DFT results

| compound | space group | case | theory | result | experimental value |
|---|---|---|---|---|---|
| Mn₃VZr₂ | P6₃/mmc | - | r2SCAN | volume 16.6 Å³ per atom | - |
| Bi₃Ni₃O₁₁ | Pn3̄ | (100) facet | r2SCAN | work function 5.55 eV | - |
| NbS₄ | P1̄ | - | r2SCAN+rVV10 | density 3.10 g/cm³; cohesive energy 4.54 eV/atom | NbS4 (amorphous): density 3.38 g/cm³ (mechanochemically prepared powder, gas pycnometry) |
| HfMg₂N₄V | I4̄m2 | - | r2SCAN | theoretical least direct gap 0.49 eV; theoretical band gap with spin-orbit coupling 0.28 eV | - |
| GaScZn₂ | Cmc2₁ | - | r2SCAN | density 6.03 g/cm³; energy above competing phases 77 meV/atom; cohesive energy 2.85 eV/atom; states at Fermi level 0.32 per eV per atom | - |
| CoGaSb₂ | P1 | - | r2SCAN+rVV10 | formation energy -0.08 eV per atom | - |
| Cr₇LaO₁₈V₆ | R3 | - | HSE06 | largest atomic moment 2.38 μB; magnetisation 0.11 T | - |
| BO₄P | C222₁ | - | HSE06 | theoretical least direct gap 9.00 eV | - |
| Pt2Ge3 | P63/mmc | no spin | r2SCAN | formation energy -0.35 eV per atom | - |
| Fe₂LiNi₃Sb₃ | Imm2 | - | r2SCAN | magnetic moment 0.89 μB per atom | - |
| O₇Si₂W | P2₁ | - | r2SCAN+rVV10 | formation energy -2.74 eV per atom | - |
| Ge | P21 | (011) surface | r2SCAN | surface energy 0.87 J/m² | Ge (Fd-3m): surface energy 1.06 J/m² ({111} implied) |